Computed values

According to rev-vdW-DF2, the reaction CHCHO* → HCO* + CH* on Ru(0001) (remark: not checked against measurements) has an energy of reaction with all species adsorbed separately of -0.20 eV. At the rev-vdW-DF2//r²SCAN+rVV10 level, the reaction EtSH → C2H5S* + H* (by C-H scission; EtSH = ethanethiol) on bare Mo(110) (1.12 nm² cell) (remark: not checked against measurements) shows a ΔE, separated reactants → adsorbed products of -1.96 eV.